Computed values

bare (10-10) surface of wurtzite ZnO, reaction SiH2(NEt2)2 → SiH2(NEt2)* + NEt2* (dissociative adsorption), 1.34 nm² cell; RPBE//r2SCAN+rVV10 (remark: not checked against measurements); adsorption energy before reaction (negative if bound): -0.22 eV; reaction energy (from the separated reactants to the product): -0.04 eV; reaction energy (from the separated reactants to the product, at the best site found): 0.19 eV
α-AlF3(01-12), five-coordinated site, ligand transfer F* + Si(CH3)3(NMe2) → NMe2* + SiF(CH3)3, which hands NMe2 to a top Al atom (originally bonded to 5 F), 1.92 nm² cell; rev-vdW-DF2//r2SCAN+rVV10 (remark: not checked against measurements); adsorption energy before reaction (negative if bound): -1.19 eV; reaction energy (from the separated reactants to the adsorbed products, before desorption): -0.35 eV; reaction energy (from the separated reactants to the separated products, in the surface's lowest form found): 0.14 eV
clean Rh(111), reaction NH3 → NH2* + H* (dissociative adsorption), 0.99 nm² cell; RPBE//r2SCAN+rVV10 (remark: not checked against measurements; its electronic state is in doubt; r2SCAN+rVV10's magnetism here may be an artefact); adsorption energy before reaction (negative if bound): -0.58 eV; reaction energy (from the separated reactants to the product): -0.23 eV
uncovered GaN (10-10) crystal face, etch step PF3(g) → F (on 1 Ga) + PF2 (on 1 Ga and 1 N), with the surface's Ga-N formed, and Ga-N parted (PF3 breaking its P-F bond), 0.99 nm² cell; r2SCAN+rVV10 (remark: not checked against measurements; the adsorbed state is a chemically bound adduct; the path starts from an adduct); adsorption energy before reaction (negative if bound): -0.79 eV
diamond(111), with one H on each top C atom, etch step (*C)3CH + I(g) → (*C)3C• + HI(g) (I• taking H), 0.88 nm² cell; HSE06-D3(BJ)//r2SCAN+rVV10 (remark: not checked against measurements; its electronic state is in doubt; the gas has taken charge in one state, which semilocal DFT tends to put too low; without the halogen atom's spin-orbit coupling); adsorption energy before reaction (negative if bound): -0.54 eV
Si(100)-(2×1), with one H on each dimer atom, reaction Si-H* + BMe3 → Si-BMe2* + CH4 (ligand exchange on a hydrogen-ended surface), 1.18 nm² cell; HSE06-D3(BJ)//r2SCAN+rVV10 (remark: not checked against measurements); adsorption energy before reaction (negative if bound): -0.36 eV; reaction energy (from the separated reactants to the separated products): -0.29 eV; reaction energy (from the separated reactants to the adsorbed products, before desorption): -0.44 eV; desorption energy of the gaseous product: 0.15 eV
bare TiN(100), reaction Zr(NMe2)4 → Zr(NMe2)3* + NMe2* (dissociative adsorption), 1.16 nm² cell; rev-vdW-DF2//r2SCAN+rVV10 (remark: not checked against measurements; its electronic state is in doubt); adsorption energy before reaction (negative if bound): -2.67 eV; reaction energy (from the separated reactants to the product): -2.18 eV; reaction energy (from the separated reactants to the product, at the best site found): -2.24 eV
(001) facet of SnF4, ligand transfer F* + Hhfac → hfac* + HF, which hands hfac to a top Sn atom (originally bonded to 6 F), 1.65 nm² cell; r2SCAN+rVV10 (remark: not checked against measurements); adsorption energy before reaction (negative if bound): -0.72 eV; reaction energy (from the separated reactants to the separated products): -0.04 eV; reaction energy (from the separated reactants to the adsorbed products, before desorption): -0.15 eV; desorption energy of the gaseous product: 0.10 eV
pristine AlAs(110), reaction Sb(CH3)3(g) → Sb(CH3)2* + CH3* (dissociative adsorption; Sb(CH3)2 goes to the As atom and CH3 to the Al atom) at two bonded surface atoms (bare Al and bare As), 1.36 nm² cell; rev-vdW-DF2//r2SCAN+rVV10 (remark: not checked against measurements); adsorption energy before reaction (negative if bound): -1.12 eV; reaction energy (from the separated reactants to the product): -1.53 eV
m-WO3(001) (clean), reaction WF6 → WF5* + F* (dissociative adsorption), 1.08 nm² cell; HSE06-D3(BJ)//r2SCAN+rVV10 (remark: not checked against measurements); adsorption energy before reaction (negative if bound): -0.68 eV; reaction energy (from the separated reactants to the product): -0.30 eV; reaction energy (from the separated reactants to the product, at the best site found): -0.49 eV
Cl/Si0.5Ge0.5(100)-(2×1) at a coverage of one Cl on each dimer atom, etch step (*Ge)2(*GeCl)SiCl + Cl2(g) → (*Ge)2SiCl2 + *GeCl2 (Cl2 breaking the Si-Ge dimer bond), at the Si that starts bonded to Cl at 2.04, Ge at 2.38, Ge at 2.39 and Ge at 2.46 Å, whose 2.46 Å bond breaks, 1.22 nm² cell; HSE06-D3(BJ)//r2SCAN+rVV10 (remark: not checked against measurements; one random arrangement of the alloy); adsorption energy before reaction (negative if bound): -0.21 eV; reaction energy (from the separated reactants to the product): -1.57 eV
clean Ta(110), reaction GaMe3 → GaMe2* + Me* (dissociative adsorption), 1.23 nm² cell; r2SCAN+rVV10 (remark: not checked against measurements); adsorption energy before reaction (negative if bound): -2.16 eV; reaction energy (from the separated reactants to the product): -3.23 eV
otherwise H-saturated Ge(110), reaction AlCl3(g) → AlCl2* + Cl* (dissociative adsorption) at two bonded surface atoms (bare Ge and bare Ge), 1.36 nm² cell; RPBE//r2SCAN+rVV10 (remark: not checked against measurements); adsorption energy before reaction (negative if bound): -0.53 eV; reaction energy (from the separated reactants to the product): -0.29 eV
low-cristobalite SiO2(101) with 4.9 single silanol groups per square nanometre, reaction O-Mn(iPr-amd)* + N2H4 → O-Mn(NHNH2)* + HiPr-amd (co-reactant's ligand exchange; following O-H* + Mn(iPr-amd)2 → O-Mn(iPr-amd)* + HiPr-amd; the grafted Mn is bonded to one O and one OH of the surface; iPr-amd = N,N'-diisopropylacetamidinato), 1.63 nm² cell; r2SCAN+rVV10 (remark: not checked against measurements); adsorption energy before reaction (negative if bound): -1.18 eV; reaction energy (from the separated reactants to the separated products): 0.77 eV; reaction energy (from the separated reactants to the adsorbed products, before desorption): -0.59 eV; desorption energy of the gaseous product: 1.37 eV
bare monoclinic ZrO2(-111), ligand transfer O* + COCl2 → O-COCl* + Cl*, which hands Cl to a top Zr atom (originally bonded to 6 O), 1.33 nm² cell; rev-vdW-DF2//r2SCAN+rVV10 (remark: not checked against measurements); adsorption energy before reaction (negative if bound): -0.70 eV; reaction energy (from the separated reactants to the product): -2.51 eV
(110) facet of MgF2, ligand transfer F* + BCl3 → Cl* + BFCl2, which hands Cl to a top Mg atom (originally bonded to 5 F; already with 1 Cl in place of as many F), 1.58 nm² cell; r2SCAN+rVV10 (remark: not checked against measurements); adsorption energy before reaction (negative if bound): -1.10 eV; reaction energy (from the separated reactants to the adsorbed products, before desorption): -0.37 eV
NH2/NH-terminated β-Si3N4(0001) (6.0 and 6.0 nm⁻², respectively), reaction N-InMe2* + N2H4 → N-InMe(NHNH2)* + CH4 (co-reactant's ligand exchange; following N-H* + InMe3 → N-InMe2* + CH4; the grafted In is bonded to one N and two NH2 of the surface), 1.50 nm² cell; r2SCAN+rVV10 (remark: not checked against measurements; includes a rearrangement of the surface; other bonds change too); adsorption energy before reaction (negative if bound): -0.76 eV
clean (10-10) surface of InN, reaction AlCl3(g) → AlCl2* + Cl* (dissociative adsorption; AlCl2 goes to the N atom and Cl to the In atom) at two bonded surface atoms (bare In and bare N), 1.61 nm² cell; rev-vdW-DF2//r2SCAN+rVV10 (remark: not checked against measurements); adsorption energy before reaction (negative if bound): -3.36 eV; reaction energy (from the separated reactants to the product): -3.70 eV
adsorbate-free anatase TiO2(101), reaction Zr(NMe2)4 → Zr(NMe2)3* + NMe2* (dissociative adsorption), 1.16 nm² cell; HSE06-D3(BJ)//r2SCAN+rVV10 (remark: not checked against measurements); adsorption energy before reaction (negative if bound): -3.95 eV; reaction energy (from the separated reactants to the product): -3.21 eV; reaction energy (from the separated reactants to the product, at the best site found): -4.04 eV
uncovered GaSb (110) crystal face, etch step *SbH + HCl(g) → Cl (on 1 Ga) + *SbH-H (HCl splitting its H-Cl bond; once the site has reacted with 1 HCl), 1.58 nm² cell; r2SCAN+rVV10 (remark: not checked against measurements); adsorption energy before reaction (negative if bound): -0.64 eV; reaction energy (from the separated reactants to the product): -0.48 eV
adsorbate-free InP(111)A in its (2×2) phase, reaction GaCl3(g) → GaCl2* + Cl* (dissociative adsorption; GaCl2 goes to the P atom and Cl to the In atom) at two bonded surface atoms (bare In and bare P), 1.80 nm² cell; ωB97M-V//r2SCAN+rVV10 (remark: not checked against measurements); adsorption energy before reaction (negative if bound): -2.20 eV; reaction energy (from the separated reactants to the product, at the best site found): -0.28 eV
bare bixbyite Sc2O3(111), ligand transfer O* + CCl4 → O-CCl3* + Cl*, which hands Cl to a top Sc atom (originally bonded to 5 O), 1.67 nm² cell; RPBE//r2SCAN+rVV10 (remark: not checked against measurements); adsorption energy before reaction (negative if bound): 0.23 eV
AlN(10-10), with one OH on each top Al and one H on each top N, reaction O-H* + Ti(NMe2)4 → O-Ti(NMe2)3* + HNMe2 (first ligand exchange), 0.93 nm² cell; HSE06-D3(BJ)//r2SCAN+rVV10 (remark: not checked against measurements); adsorption energy before reaction (negative if bound): -1.03 eV
hydroxylated α-Al2O3(0001) slab carrying 15.3 bridging OH groups per square nanometre, reaction O-H* + TiF4 → O-TiF3* + HF (first ligand exchange), 1.37 nm² cell; rev-vdW-DF2//r2SCAN+rVV10 (remark: not checked against measurements); adsorption energy before reaction (negative if bound): -0.94 eV; reaction energy (from the separated reactants to the separated products): -0.74 eV; reaction energy (from the separated reactants to the adsorbed products, before desorption): -1.53 eV; desorption energy of the gaseous product: 0.79 eV
clean Al(111), reaction BCl3 → BCl2* + Cl* (dissociative adsorption), 1.10 nm² cell; r2SCAN+rVV10 (remark: not checked against measurements); adsorption energy before reaction (negative if bound): -0.51 eV; reaction energy (from the separated reactants to the product): -0.58 eV; reaction energy (from the separated reactants to the product, at the best site found): -0.80 eV
(2×1) phase of H-covered Ge(001), reaction GeCl2(g) + H* → GeHCl2* (insertion in a surface bond) at a surface Sn atom next to Ge, 2.56 nm² cell; HSE06-D3(BJ)//r2SCAN+rVV10 (remark: not checked against measurements); adsorption energy before reaction (negative if bound): -0.94 eV; reaction energy (from the separated reactants to the product): -1.48 eV
hydroxylated rutile SnO2(110), with 4.7 terminal OH and 4.7 bridging OH per nm², reaction O-H* + InMe3 → O-InMe2* + CH4 (first ligand exchange), 1.29 nm² cell; r2SCAN+rVV10 (remark: not checked against measurements; sensitive to the slab's thickness); adsorption energy before reaction (negative if bound): -0.89 eV
clean Cu(110), reaction N2H4 → NH2* + NH2* (dissociative adsorption), 1.08 nm² cell; r2SCAN+rVV10 (remark: not checked against measurements); adsorption energy before reaction (negative if bound): -1.50 eV; reaction energy (from the separated reactants to the product): -3.30 eV
fivefold site on the (100) surface of ScF3, ligand transfer F* + BCl3 → Cl* + BFCl2, which hands Cl to a top Sc atom (originally bonded to 5 F; already with 1 Cl in place of as many F), 1.62 nm² cell; rev-vdW-DF2//r2SCAN+rVV10 (remark: not checked against measurements); adsorption energy before reaction (negative if bound): -1.07 eV; reaction energy (from the separated reactants to the separated products, in the surface's lowest form found): -0.12 eV
zb-ZnS(110), bare, etch step CH2F2(g) → CH2F (on 1 S) + F (on 1 Zn) (CH2F2 breaking its C-F bond), 1.22 nm² cell; ωB97M-V//r2SCAN+rVV10 (remark: not checked against measurements); adsorption energy before reaction (negative if bound): -0.41 eV; reaction energy (from the separated reactants to the product): 0.14 eV
GaF3(01-12) with a single GaF3 unit added, ligand transfer F* + Si(CH3)4 → CH3* + SiF(CH3)3, which hands CH3 to the added Ga atom (originally bonded to 6 F), 2.01 nm² cell; rev-vdW-DF2//r2SCAN+rVV10 (remark: not checked against measurements); adsorption energy before reaction (negative if bound): -0.86 eV; reaction energy (from the separated reactants to the separated products, in the surface's lowest form found): -1.23 eV
bare θ-TaN(0001), ending in Ta, etch step CH3F(g) → CH3 (on 3 Ta) + F (on 3 Ta) (CH3F breaking its C-F bond), 0.89 nm² cell; rev-vdW-DF2//r2SCAN+rVV10 (remark: not checked against measurements; its electronic state is in doubt; the surface is metastable, as it has a lower form); adsorption energy before reaction (negative if bound): -0.38 eV; reaction energy (from the separated reactants to the product): -4.24 eV